Computed values

crystal  space group  theory  result
TlGeON  Pca2$_1$, orthorhombic  r²SCAN+rVV10  average Bader charge of Tl 0.70 e; average Bader charge of Ge 2.21 e; average Bader charge of O -1.27 e; average Bader charge of N -1.64 e
Zr$_6$Sb$_2$P  P$\bar{6}$2m, hexagonal  r2SCAN  real part of the dielectric function at 633 nm -4.3; ε$_2$ at 633 nm 27